First-principles data

C on O's site with added F near the interface of amorphous Al2O3 on amorphous InGaZnO4 (2.8 Å into the amorphous InGaZnO4 from interface 1) was studied in HSE06 (remark: one site in one model; includes a wider rearrangement of the stack; an unsure charge correction; not checked against measurements), where its binding energy (positive if bound) relative to interstitial F 6.3 Å into the amorphous InGaZnO4, Fermi level at the VBM of amorphous InGaZnO4 equals -0.01 eV, its energy to release F to an interstitial site 6.3 Å into amorphous InGaZnO4, Fermi level at mid-gap of amorphous InGaZnO4 equals 1.43 eV and its binding energy versus interstitial F 6.3 Å into amorphous InGaZnO4, positive if bound, n-type limit with EF at the a-InGaZnO4 CBM equals 1.56 eV.